crystal & space group & system & functional & result \\
\hline
CSi3 & P3m1 & - & GGA-PBE & lowest q = 0 optical phonon frequency ν_opt (minus sign if imaginary) 135.0 1/cm \\
BaNaAgSnSe4 & C2 & - & r2SCAN+D3(BJ) & lowest q = 0 optical phonon frequency ν_opt (minus sign if imaginary) 30.72 1/cm; mean clamped-ion dielectric constant 5.992; directionally averaged long-wavelength refractive index 2.448 \\
SbScAl2O6 & R3 & - & SevenNet-0 (machine-learned potential) & lowest q = 0 optical phonon frequency ν_opt (minus sign if imaginary) 96.77 1/cm \\
body-centered tetragonal ZnO & - & - & GGA-PBE & lowest q = 0 optical phonon frequency ν_opt (minus sign if imaginary) 54.37 1/cm \\
Sb2Se2Te & R3m & under biaxial strain of +2% in the (0001) plane & PBE+D3(BJ) & lowest q = 0 optical phonon frequency ν_opt (minus sign if imaginary) 50.14 1/cm \\
ordered Sn0.5Si0.5C & P3m1 & under biaxial strain of -1.5% in the (0001) plane & GGA-PBEsol & lowest q = 0 optical phonon frequency ν_opt (minus sign if imaginary) 163.3 1/cm \\
anatase (TiO2) & - & under biaxial strain of -3% in the (110) plane, other dimensions fixed & GFN1-xTB (tight binding) & lowest q = 0 optical phonon frequency ν_opt (minus sign if imaginary) -59.97 1/cm \\
Co7Pd3 & P3m1 & - & MEAM (force field) & lowest q = 0 optical phonon frequency ν_opt (minus sign if imaginary) 47.22 1/cm \\
ordered K0.5Li0.5TaO3 & R32 & - & r²SCAN & lowest q = 0 optical phonon frequency ν_opt (minus sign if imaginary) -164.1 1/cm \\
PtPd2Ni & Pmm2 & - & PET-OMat-S (machine-learned potential) & lowest q = 0 optical phonon frequency ν_opt (minus sign if imaginary) 82.15 1/cm \\
Ca3SiS & P3m1 & - & GGA-PBEsol & lowest q = 0 optical phonon frequency ν_opt (minus sign if imaginary) 69.75 1/cm \\
CuAu-ordered GaP0.5As0.5 & - & - & RPBE & lowest q = 0 optical phonon frequency ν_opt (minus sign if imaginary) 86.92 1/cm \\